With DFT (r2SCAN), we obtain for barium nickelate (BaNiO₃) (P6₃mc, No. 186) (remark: doubtful) a computed smallest direct gap of 1.723 eV.